{"compound": "free monolayer of h-BN", "system": "one impact of a neutral 75 eV Ar atom, incident along the normal, aimed at a point 0.1 Å from the highest B atom, on a line that passes 0.10 Å from B at the top and 1.38 Å from N at the top, slab at 0 K, at the moment of the greatest force on the projectile", "method": "r2SCAN+rVV10 on r2SCAN geometries", "remark": "not checked against measurements; one trajectory, not a mean", "potential energy U, with U = 0 for the slab at rest and the projectile infinitely far away [eV]": 29.97}
{"compound": "bare Si(100)-p(2×2) surface with asymmetric dimers", "system": "one impact of a neutral 5 eV H atom, incident along the normal, on a line that passes 1.79 Å from Si at the top and 0.84 Å from Si 1.4 Å below the top, slab at 0 K, at the moment of the greatest force on the projectile", "method": "RPBE on r2SCAN geometries", "remark": "not checked against measurements; one trajectory, not a mean", "potential energy U, with U = 0 for the slab at rest and the projectile infinitely far away [eV]": 4.65}
{"compound": "monolayer of MoS2", "system": "one impact of a neutral 35 eV Ar atom, incident along the normal, aimed at a point 0.1 Å from the middle of the widest gap between the top atoms, on a line that passes 1.73 Å from S at the top and 1.87 Å from S at the top, slab at 0 K, at the moment of the greatest force on the projectile", "method": "PBEsol on r2SCAN geometries", "remark": "not checked against measurements; one trajectory, not a mean", "potential energy U, with U = 0 for the slab at rest and the projectile infinitely far away [eV]": 10.79}
{"compound": "clean Pt(111)", "system": "one impact of a neutral 14.3 eV Xe atom, incident angle 45° (0° = normal), undeflected path 0.88 Å from one Pt and 1.29 Å from a second, both in the topmost layer, sample at 0 K, frame with the highest force on the projectile", "method": "r2SCAN+rVV10 on r2SCAN geometries", "remark": "not checked against measurements; one trajectory, not a mean", "potential energy U, with U = 0 for the slab at rest and the projectile infinitely far away [eV]": 6.56}
{"compound": "bare Si0.5Ge0.5(100)-p(2×2) with asymmetric dimers", "system": "one impact of a neutral 50 eV Ar atom, incident at 75° from the normal, on a line that passes 1.98 Å from Ge at the top and 1.95 Å from Si 0.9 Å below the top, slab at 0 K, at the moment of the greatest force on the projectile", "method": "RPBE on r2SCAN geometries", "remark": "not checked against measurements; one trajectory, not a mean", "potential energy U, with U = 0 for the slab at rest and the projectile infinitely far away [eV]": 4.50}
{"compound": "clean Cu(111)", "system": "one impact of a neutral 50 eV Ar atom, normal incidence, aimed 0.1 Å from the topmost Cu atom, impact parameters 0.10 Å to top-layer Cu and 1.36 Å to Cu lying 2.1 Å below the top, slab temperature 0 K, at maximum force on the projectile", "method": "DFT (r2SCAN)", "remark": "not checked against measurements; one trajectory, not a mean", "potential energy U, with U = 0 for the slab at rest and the projectile infinitely far away [eV]": 31.79}
{"compound": "bare W(100)", "system": "one impact of a neutral 15 eV He atom, incident along the normal, on a line that passes 0.42 Å from W at the top and 1.76 Å from W 1.5 Å below the top, slab at 0 K, at the moment of the greatest force on the projectile", "method": "RPBE on r2SCAN geometries", "remark": "not checked against measurements; one trajectory, not a mean", "potential energy U, with U = 0 for the slab at rest and the projectile infinitely far away [eV]": 13.54}
{"compound": "graphite(0001) surface", "system": "one impact of a neutral 36 eV Ar atom, incident along the normal, aimed at a point 0.1 Å from the highest C atom, on a line that passes 0.10 Å from C at the top and 1.36 Å from C at the top, slab at 0 K, at the moment of the greatest force on the projectile", "method": "DFT (r2SCAN)", "remark": "not checked against measurements; one trajectory, not a mean", "potential energy U, with U = 0 for the slab at rest and the projectile infinitely far away [eV]": 18.37}
{"compound": "bare m-HfO2(-111) surface", "system": "one impact of a neutral 5 eV Cl atom, incident along the normal, aimed at a point 0.1 Å from the highest Hf atom, on a line that passes 1.69 Å from O at the top and 0.10 Å from Hf 0.9 Å below the top, slab at 0 K, at the moment of the greatest force on the projectile", "method": "PBEsol on r2SCAN geometries", "remark": "not checked against measurements; one trajectory, not a mean", "potential energy U, with U = 0 for the slab at rest and the projectile infinitely far away [eV]": 3.51}
{"compound": "Si3N4 (amorphous, rearranged, with NH2 and NH)", "system": "one impact of a neutral 25 eV Ar atom, incident along the normal, aimed at a point 0.1 Å from the highest Si atom, on a line that passes 0.60 Å from H 0.7 Å above the top and 0.66 Å from N at the top, slab at 0 K, at the moment of the greatest force on the projectile", "method": "RPBE on r2SCAN geometries", "remark": "not checked against measurements; one trajectory, not a mean; a learned potential made the glass", "potential energy U, with U = 0 for the slab at rest and the projectile infinitely far away [eV]": 7.90}
{"compound": "amorphous SiO2 (1.4 free OH nm⁻²)", "system": "one impact of a neutral 15 eV Ar atom, incident along the normal, aimed at a point 0.1 Å from the middle of the widest gap between the top atoms, on a line that passes 0.78 Å from O 3.4 Å below the top and 1.48 Å from Si 3.7 Å below the top, slab at 0 K, at the moment of the greatest force on the projectile", "method": "r2SCAN+rVV10 on r2SCAN geometries", "remark": "not checked against measurements; one trajectory, not a mean; a learned potential made the glass", "potential energy U, with U = 0 for the slab at rest and the projectile infinitely far away [eV]": 5.17}